Calculated properties

An O atom (bonded to 2 In and 2 Zn; 3.75 Å from the defect) at an O vacancy holding one H (charge -1; as H on metal; the missing O was bonded to 2 In and 2 Zn; nearest metals Zn at 1.8 Å, In at 1.8 Å, Zn at 2.3 Å, In at 2.3 Å and Zn at 3.3 Å) in amorphous In-Zn oxide (In:Zn = 2:1) was studied in HSE06 on r2SCAN geometries (remark: such values missed their lab check; a learned potential made the glass; the structure isn't a minimum in HSE06; it may ionize in a larger cell; metals trap two of the electrons, and in HSE06 such forms are almost never as stable as charge +1), where its oxygen-17 quadrupolar coupling C_Q equals 2.54 MHz.
Sn on Si's site next to interstitial F in diamond cubic Si in Fd-3m (net spin 1 μB at charge 0 and 0 μB at charge -1, in a metastable form at charge 0) was studied in HISS (remark: one charge is never the lowest (negative U); this method missed its lab check), where its E(−/0) - E_VBM equals 0.41 eV and its E_CBM - E(−/0) equals 1.01 eV.
An O atom (bonded to 1 Ga and 2 Zn at 1.80 to 1.95 Å) in amorphous In-Ga-Zn oxide (In:Ga:Zn = 2:1:2) (defect-free, quenched sample 6) was studied in LAK on r2SCAN geometries (remark: such values missed their lab check; a learned potential made the glass; the sign means little, as η is near 1), where its oxygen-17 quadrupolar coupling C_Q equals -3.43 MHz.
Within HSE, the Al-W pair (Al_Hf–W_Hf) in hafnium zirconate in Pc, #7 (polar orthorhombic phase, Hf and Zr in alternate (001) planes, charge -1, spin 1, about C1 symmetry, nucleus: Zr with 7 O at 2.02 to 2.34 Å, 3.41 Å from the atom with the most spin) (remark: hardly checked against measurements for such a metal; the isotropic part lacks core polarization) is found to have a ⁹¹Zr anisotropic hyperfine coupling constant b (A∥ = a + 2b) of 0.24 MHz.
Within r2SCAN+rVV10 with PBEsol's Born charges and ε∞, B1 MgO with 4 substitutional Ba on the Mg sublattice per 16-formula-unit supercell (single SQS realization, relaxed to zero stress then held at constant strain, P1 symmetry, a ≤ b ≤ c in the pseudocubic frame, monodomain state at 0 K) (remark: not checked against measurements; the rock-salt cell is probably only metastable; the rock-salt cell is partly reconstructed; r2SCAN+rVV10 misses the rise in permittivity seen in real (Be,Mg)O films) is found to have a large-signal permittivity along c over ±1 MV/cm of 14.1, an induced polarization at 1 MV/cm in the stiffer direction along the c axis of 1.13 μC cm⁻², a stored energy density U for a 1 MV/cm field in the less polarizable sense of the c axis of 0.56 J/cm³, a P_ind (1 MV/cm, c axis, softer polarity) of 1.19 μC cm⁻² and a volumetric energy density stored on charging to 1 MV/cm along c with the softer bias polarity of 0.61 J/cm³.
Within r²SCAN, Br migration by the interstitial mechanism in Al3Sc in Pm-3m (at rest Br takes a site of Al and pushes that atom out, at the highest saddle for diffusion in three dimensions, Br next to 3 Al and 2 Sc, host Al displaced off the lattice sites) (remark: rough, from a coarse k-mesh) is found to have a V_rel of 42.3 Å³.
Within r²SCAN, vacancy-mediated vanadium diffusion in cubic hafnium(III) nitride in Fm-3m, #225 (substitutional on the Hf site, paired with V_Hf) is found to have a Bader charge on V in the most stable configuration of 1.42 e, a m_V, lowest-energy state of 2.00 Bohr magnetons, a ΔV_rel (ground state) of -6.1 Å³ and a shortest V-N distance in the lowest-energy state of 2.19 angstrom.
Within DD-PBE0, oxygen vacancy in amorphous indium–gallium–tin oxide (In:Ga:Sn atomic ratio 1:1:1) (electron chemical potential at the CBM, ½O₂ as the reservoir) (remark: a learned potential made the glass; not checked against measurements) is found to have a SD of E_form over sites (charge state +2) of 0.72 eV.